First-principles data

At the r²SCAN+U level, PbNi6Mn2Te3O18 in P63/m shows a Vzz(Mn) of -3.86 ×10²¹ V/m², a manganese electric field gradient (EFG) asymmetry parameter of 0.00, an absolute value of eQV_zz/h at the manganese nucleus of 30.8 MHz, a highest zero-field quadrupole resonance frequency of the Mn nuclei of 9.24 MHz, a Vzz(Te) of 2.03 ×10²¹ V/m² and a tellurium electric field gradient (EFG) asymmetry parameter of 0.18.